Calculated properties

Ir(hfac)(CO)2(ads) → Ir(hfac)(CO)(ads) + CO(ads) on Ir(111) bearing 5.0 O atoms per square nanometre (1.61 nm² cell, hfac: hexafluoroacetylacetonate) was studied in harmonic transition-state theory on RPBE//rev-vdW-DF2 (remark: may be too fast, as any rise to the separated fragments isn't counted), where its log₁₀ of the forward rate constant k_f (s⁻¹) at 200 °C equals 9.2, its log₁₀ of the forward rate constant k_f (s⁻¹) at 300 °C equals 9.9, its log₁₀ of the forward rate constant k_f (s⁻¹) at 400 °C equals 10.3 and its log10 of the unblocked reaction probability per gas-surface encounter at 300 °C (no blocking by the layer) equals -8.1.

the reaction Ru(cymene)(tmm)* → Ru(cymene)* + tmm* on Ru(0001) precovered with 5.0 O per nm² (1.59 nm² cell, cymene: p-cymene, tmm: trimethylenemethane) was studied in harmonic transition-state theory on r2SCAN+rVV10//rev-vdW-DF2 (remark: the same calculation in rev-vdW-DF2 missed its lab check on clean surfaces' barriers; the path may rise further; only an estimate, as no saddle converged; may be too fast, as any rise to the separated fragments isn't counted), where its log₁₀ of the forward rate constant k_f (s⁻¹) at 200 °C equals -1.0, its log₁₀ of the forward rate constant k_f (s⁻¹) at 300 °C equals 1.5 and its log₁₀ of the forward rate constant k_f (s⁻¹) at 400 °C equals 3.3.

the reaction CC(O)CHCO* → OCCHCO* + C* on Rh(100) was studied in harmonic transition-state theory on optB88-vdW//rev-vdW-DF2 (remark: the same calculation in rev-vdW-DF2 missed its lab check on barriers), where its log₁₀ of the forward rate constant k_f (s⁻¹) at 200 °C equals 5.2, its log₁₀ of the forward rate constant k_f (s⁻¹) at 300 °C equals 6.7, its log₁₀ of the forward rate constant k_f (s⁻¹) at 400 °C equals 7.8 and its log10 of the reverse rate constant in s⁻¹ at 300 °C, per site at unit coverages equals 1.2.

Within harmonic transition-state theory on rev-vdW-DF2, the reaction CHOH* → CH* + OH* on Mo/Si-terminated tetragonal MoSi2(110) (remark: this method missed its lab check on barriers) is found to have a log₁₀ of the forward rate constant k_f (s⁻¹) at 200 °C of 12.4, a log₁₀ of the forward rate constant k_f (s⁻¹) at 300 °C of 12.5, a log₁₀ of the forward rate constant k_f (s⁻¹) at 400 °C of 12.6 and a log10 of the reverse rate constant in s⁻¹ at 300 °C, per site at unit coverages of -5.2.

the decomposition of SiHCl3* to SiCl3* + H* on the Ni/Si termination of NiSi(111) in the presence of preadsorbed nickel (7.8 atoms/nm²) (slab cell with a surface area of 1.16 nm²) was studied in harmonic transition-state theory on r2SCAN+rVV10//rev-vdW-DF2 (remark: the same calculation in rev-vdW-DF2 missed its lab check on clean surfaces' barriers; an adsorbed state may be short-lived; it may split as it lands; no saddle, as the path falls straight to the products; may be too fast, as any rise to the separated fragments isn't counted), where its log₁₀ of the forward rate constant k_f (s⁻¹) at 200 °C equals 11.5, its log₁₀ of the forward rate constant k_f (s⁻¹) at 300 °C equals 11.7 and its log₁₀ of the forward rate constant k_f (s⁻¹) at 400 °C equals 11.8.

the bond-breaking step CH3CH2I* → CH2CH2I* + H* on fluorine-precovered molybdenum (110), 10.7 F nm⁻² (slab cell with a surface area of 1.12 nm²) was studied in harmonic transition-state theory on optB88-vdW//rev-vdW-DF2 (remark: the same calculation in rev-vdW-DF2 missed its lab check on clean surfaces' barriers; the layer has a lower arrangement that the search missed; the barrier may be too high, as the path starts above the reactants' lowest state; the layer rearranges into a higher form than its reference, and a lower one may exist), where its log₁₀ of the forward rate constant k_f (s⁻¹) at 200 °C equals 2.2, its log₁₀ of the forward rate constant k_f (s⁻¹) at 300 °C equals 3.9 and its log₁₀ of the forward rate constant k_f (s⁻¹) at 400 °C equals 5.1.

dissociation of adsorbed Al(CH3CH(CH2)CH3)2(Cp) into Al(CH3CH(CH2)CH3)(Cp) and CH3CH(CH2)CH3, both adsorbed, on Al-terminated NiAl(100) was studied in harmonic transition-state theory on optB88-vdW//rev-vdW-DF2 (remark: the same calculation in rev-vdW-DF2 missed its lab check on barriers; a bond is so stretched that an adsorbate may be little more than its pieces; an adsorbate's ring lies on the surface, and has nearly left its metal), where its log₁₀ of the forward rate constant k_f (s⁻¹) at 200 °C equals 3.6, its log₁₀ of the forward rate constant k_f (s⁻¹) at 300 °C equals 5.1 and its log₁₀ of the forward rate constant k_f (s⁻¹) at 400 °C equals 6.1.

the reaction SiClI* → SiI* + Cl* on Si-terminated HfSi(210) (axes b < c < a) was studied in harmonic transition-state theory on RPBE//rev-vdW-DF2, where its log₁₀ of the forward rate constant k_f (s⁻¹) at 200 °C equals 11.5, its log₁₀ of the forward rate constant k_f (s⁻¹) at 300 °C equals 11.7, its log₁₀ of the forward rate constant k_f (s⁻¹) at 400 °C equals 11.9 and its log10 of the reverse rate constant in s⁻¹ at 300 °C, per site at unit coverages equals 8.3.

Within harmonic transition-state theory on rev-vdW-DF2, the reaction AlH2(N(CH3)3)* → AlH2* + N(CH3)3* on Al-terminated D023-ZrAl3(110) (remark: this method missed its lab check on barriers) is found to have a log₁₀ of the forward rate constant k_f (s⁻¹) at 200 °C of 6.8, a log₁₀ of the forward rate constant k_f (s⁻¹) at 300 °C of 7.9, a log₁₀ of the forward rate constant k_f (s⁻¹) at 400 °C of 8.7 and a log10 of the reverse rate constant in s⁻¹ at 300 °C, per site at unit coverages of 7.7.

F loss from WOF4* to give WOF3* and F* on the Si-terminated (112) facet of tetragonal-phase WSi2 already carrying 12.1 O adatoms per nm² (slab cell with a surface area of 1.24 nm²) was studied in harmonic transition-state theory on RPBE//rev-vdW-DF2 (remark: the surface itself rearranges; an adsorbed state may be short-lived; it may split as it lands; the barrier may be too high, as the path starts above the reactants' lowest state; the layer rearranges into a higher form than its reference, and a lower one may exist; may include a further rebuilding of the surface; DFT didn't follow the whole path; an earlier saddle may be higher; the reactant is unbound in this method, so this means little), where its log₁₀ of the forward rate constant k_f (s⁻¹) at 200 °C equals 3.3, its log₁₀ of the forward rate constant k_f (s⁻¹) at 300 °C equals 4.9 and its log₁₀ of the forward rate constant k_f (s⁻¹) at 400 °C equals 6.0.

Within harmonic transition-state theory on optB88-vdW//rev-vdW-DF2, the reaction Ru(acac)2* → Ru(acac)* + acac* on Al/Ru-terminated RuAl(110) (acac: acetylacetonate) (remark: the same calculation in rev-vdW-DF2 missed its lab check on barriers; a much lower path may exist; DFT didn't follow the whole path) is found to have a log₁₀ of the forward rate constant k_f (s⁻¹) at 200 °C of -3.7, a log₁₀ of the forward rate constant k_f (s⁻¹) at 300 °C of -0.7, a log₁₀ of the forward rate constant k_f (s⁻¹) at 400 °C of 1.4 and a log10 of the reverse rate constant in s⁻¹ at 300 °C, per site at unit coverages of -3.5.

Within harmonic transition-state theory on r2SCAN+rVV10//rev-vdW-DF2, the reaction RhH(PF3)2* + H* → Rh(PF3)2* + H2* on Al/Rh-terminated RhAl(110) (remark: the same calculation in rev-vdW-DF2 missed its lab check on barriers; only an estimate, as no saddle converged) is found to have a log10(k_f/s⁻¹) at 200 °C, per site at unit coverages of 8.7, a log10(k_f/s⁻¹) at 300 °C, per site at unit coverages of 9.5, a log10(k_f/s⁻¹) at 400 °C, per site at unit coverages of 10.1 and a log10 of the reverse rate constant in s⁻¹ at 300 °C, per site at unit coverages of 11.3.

the Langmuir–Hinshelwood step NbBr5* + Si* → NbBr4* + SiBr* on Si-precovered (13.7 Si per nm²), Si-terminated NbSi2(10-12) (slab cell with a surface area of 1.53 nm²) was studied in harmonic transition-state theory on RPBE//rev-vdW-DF2 (remark: the surface itself rearranges; the layer has a lower arrangement that the search missed; may be too fast, as any rise to the separated fragments isn't counted), where its log10(k_f/s⁻¹) at 200 °C, per site at unit coverages equals 7.9, its log10(k_f/s⁻¹) at 300 °C, per site at unit coverages equals 8.8 and its log10(k_f/s⁻¹) at 400 °C, per site at unit coverages equals 9.5.

the reaction Al(N(CH3)2)I2* → AlI2* + N(CH3)2* on Al/Cu-terminated θ-CuAl2(101) was studied in harmonic transition-state theory on rev-vdW-DF2 (remark: this method missed its lab check on barriers), where its log₁₀ of the forward rate constant k_f (s⁻¹) at 200 °C equals 7.0, its log₁₀ of the forward rate constant k_f (s⁻¹) at 300 °C equals 8.1, its log₁₀ of the forward rate constant k_f (s⁻¹) at 400 °C equals 8.9, its log10 of the reverse rate constant in s⁻¹ at 300 °C, per site at unit coverages equals 11.1 and its log10 of the probability of reaction per surface impingement from the gas at 300 °C equals 0.0.

the reaction SiHC(CH3)(NCH3)2* → Me-amd* + SiH* on Co(0001) (Me-amd: N,N'-dimethylacetamidinate) was studied in harmonic transition-state theory on r2SCAN+rVV10//rev-vdW-DF2 (remark: the same calculation in rev-vdW-DF2 missed its lab check on barriers; its magnetic state may differ from rev-vdW-DF2's; the saddle has no imaginary mode on a rigid slab), where its log₁₀ of the forward rate constant k_f (s⁻¹) at 200 °C equals 11.9, its log₁₀ of the forward rate constant k_f (s⁻¹) at 300 °C equals 12.1 and its log₁₀ of the forward rate constant k_f (s⁻¹) at 400 °C equals 12.2.

Within harmonic transition-state theory on optB88-vdW//rev-vdW-DF2, the reaction SiF* → F* + Si* on Co/Si-terminated CoSi2(110) (remark: the same calculation in rev-vdW-DF2 missed its lab check on barriers) is found to have a log₁₀ of the forward rate constant k_f (s⁻¹) at 200 °C of -0.5, a log₁₀ of the forward rate constant k_f (s⁻¹) at 300 °C of 1.9, a log₁₀ of the forward rate constant k_f (s⁻¹) at 400 °C of 3.5 and a log10 of the reverse rate constant in s⁻¹ at 300 °C, per site at unit coverages of 5.6.